Formula, Case, Method, Remark, Lower limit of log_10[R_uptake(Co(0001))/R_uptake(SiOCH)] at 150 °C, "Upper bound for the uptake rate on Co(0001) relative to that on SiOCH, as log10, at 150 °C"
clean Co(0001) vs. SiOCH modelled as methylated a-SiO2 with 2.8 Si-CH3/nm² and 1.4 OH/nm², "initial uptake of bis(ethylcyclopentadienyl)ruthenium after the inhibitor acetylacetone (enol) (100 Pa; a layer with a one-molecule gap in each cell wherever it stays), precursor at 10 Pa", transition-state theory on rev-vdW-DF2//r²SCAN+rVV10 (no better than guessing on published processes), "this method missed its lab check on sticking probabilities; first steps on ideal surfaces, not a film's selectivity; one patch of a glass that a learned potential made; the limits are for a further step that takes 1 s or no time; the slab may have a lower form; this approach missed its lab check on selectivity; uptake on Co(0001) may be too high; uptake on SiOCH may be too high", 15.4, 18.3